* the aqueous equilibrium [Cu(SO4)(H2O)3]⁻ ⇌ [Cu(SO4)(OH)]²⁻ + 2 H2O + H⁺, ligand, in any protonation state: sulfate: ωB97M-V/C-PCM//B3LYP-D4 with no outer waters and a literature proton hydration energy (remark: the same calculation in ωB97M-V/SMD missed its lab check) pK_a at 25 °C 9.9
* loss of H⁺ from [Ce(H₃SiO₄)(H₂O)₇]²⁺ to form [Ce(H₃SiO₄)(OH)(H₂O)₆]⁺ in aqueous solution, ligand, in any protonation state: silicate: LC-ωPBE-D3(BJ)/SMD//B3LYP-D4 with no outer waters and a literature proton hydration energy (remark: the same calculation in ωB97M-V/SMD missed its lab check; the method's mean absolute error on like measurements is 4.1 log units) pK_a at 25 °C 11.7
* protolytic equilibrium [Sb(H₃SiO₄)(OH)₂(H₂O)] ⇌ [Sb(H₂SiO₄)(OH)₂(H₂O)]⁻ + H⁺ in aqueous medium, ligand, in any protonation state: silicate: DLPNO-CCSD(T)/CBS//B3LYP-D4 plus ωB97M-V/SMD solvation with no outer waters and a literature proton hydration energy (remark: the same calculation in ωB97M-V/SMD missed its lab check; the method's mean absolute error on like measurements is 4.4 log units) pK_a at 25 °C 13.3
* HNO₃(aq) ⇌ H⁺(aq) + NO₃⁻(aq), ligand, in any protonation state: nitrate: PBE0-D3(BJ)/SMD//B3LYP-D4 with no outer waters and a literature proton hydration energy (remark: the same calculation in ωB97M-V/SMD missed its lab check; the method's mean absolute error on like measurements is 3.8 log units) pK_a at 25 °C -3.4
* Zr(C₃H₂O₄)(OH)₂(H₂O)₄(aq) = Zr(C₃H₂O₄)(OH)₃(H₂O)⁻ + 2 H₂O + H⁺, ligand, in any protonation state: malonate: r2SCAN-D4/SMD//B3LYP-D4 with 12 explicit outer waters (remark: the same calculation in ωB97M-V/SMD missed its lab check; the method's mean absolute error on like measurements is 2.6 log units) pK_a at 25 °C 4.1
* reaction [WO₂(C₂O₄)(OH)(H₂O)]⁻(aq) ⇌ [WO₂(C₂O₄)(OH)₂]²⁻(aq) + H⁺(aq), ligand, in any protonation state: oxalate: PBE0-D3(BJ)/SMD//B3LYP-D4 with 12 explicit outer waters (remark: the same calculation in ωB97M-V/SMD missed its lab check; the method's mean absolute error on like measurements is 2.2 log units; a structure keeps a stray imaginary mode) pK_a at 25 °C 2.8
* loss of H⁺ from [YF(H₂O)₇]²⁺ to form [YF(OH)(H₂O)₆]⁺ in aqueous solution: PBE0-D3(BJ)/SMD//B3LYP-D4 with 12 explicit outer waters (remark: the same calculation in ωB97M-V/SMD missed its lab check; the method's mean absolute error on like measurements is 2.2 log units) pK_a at 25 °C 5.7
* reaction [Se(OH)₃]⁺(aq) ⇌ [SeO(OH)₂](aq) + H⁺(aq): r2SCAN-D4/SMD//B3LYP-D4 with 12 explicit outer waters (remark: the same calculation in ωB97M-V/SMD missed its lab check; the method's mean absolute error on like measurements is 2.6 log units) pK_a at 25 °C -2.7
* deprotonation of [RuO₃(OH)(H₂O)] in water to give [RuO₄]⁻, H₂O and H⁺: ωB97M-V/SMD//B3LYP-D4 with 12 explicit outer waters (remark: this method missed its lab check; the method's mean absolute error on like measurements is 1.6 log units; spin-contaminated) pK_a at 25 °C 1.7, standard Gibbs free energy of reaction at 25 °C 9.6 kJ/mol
* protolytic equilibrium [MoOF₃(OH)(H₂O)] ⇌ [MoO₂F₃(H₂O)]⁻ + H⁺ in aqueous medium: DLPNO-CCSD(T)/CBS//B3LYP-D4 plus ωB97M-V/SMD solvation with no outer waters and a literature proton hydration energy (remark: the same calculation in ωB97M-V/SMD missed its lab check; the method's mean absolute error on like measurements is 4.4 log units) pK_a at 25 °C -10.5
* the aqueous equilibrium [Co(OH)3(H2O)]⁻ ⇌ [Co(OH)4]²⁻ + H⁺: ωB97M-V/SMD//B3LYP-D4 with no outer waters and a literature proton hydration energy (remark: this method missed its lab check; the method's mean absolute error on like measurements is 4.1 log units) pK_a at 25 °C 15.3, standard Gibbs free energy of reaction at 25 °C 87.4 kJ/mol
* the aqueous equilibrium [Zn(C6H5O7)(H2O)3]⁻ ⇌ [Zn(C6H5O7)(OH)(H2O)]²⁻ + H2O + H⁺, ligand, in any protonation state: citrate: LC-ωPBE-D3(BJ)/SMD//B3LYP-D4 with no outer waters and a literature proton hydration energy (remark: the same calculation in ωB97M-V/SMD missed its lab check; the method's mean absolute error on like measurements is 4.1 log units) pK_a at 25 °C 10.9
* loss of H⁺ from [Ru(H₂O)₆]²⁺ to form [Ru(OH)(H₂O)₅]⁺ in aqueous solution: r2SCAN-D4/SMD//B3LYP-D4 with no outer waters and a literature proton hydration energy (remark: the same calculation in ωB97M-V/SMD missed its lab check; the method's mean absolute error on like measurements is 4.0 log units) pK_a at 25 °C 9.1
* loss of H⁺ from [Fe(CH₃N₅)(OH)(H₂O)₄]²⁺ to form [Fe(CH₃N₅)(OH)₂(H₂O)₃]⁺ in aqueous solution, ligand, in any protonation state: 5-aminotetrazolate: LC-ωPBE-D3(BJ)/SMD//B3LYP-D4 with no outer waters and a literature proton hydration energy (remark: the same calculation in ωB97M-V/SMD missed its lab check; the method's mean absolute error on like measurements is 4.1 log units) pK_a at 25 °C 2.0
* acid dissociation [Sn(H₂O)₅]²⁺ ⇌ [Sn(OH)(H₂O)₃]⁺ + H₂O + H⁺ in water: PBE0-D3(BJ)/SMD//B3LYP-D4 with no outer waters and a literature proton hydration energy (remark: the same calculation in ωB97M-V/SMD missed its lab check; the method's mean absolute error on like measurements is 4.1 log units) pK_a at 25 °C -0.1
* reaction [Zn(C₂HO₄)(H₂O)₄]⁺(aq) ⇌ [Zn(C₂O₄)(H₂O)₄](aq) + H⁺(aq), ligand, in any protonation state: oxalate: ωB97M-V/C-PCM//B3LYP-D4 with no outer waters and a literature proton hydration energy (remark: the same calculation in ωB97M-V/SMD missed its lab check) pK_a at 25 °C -0.2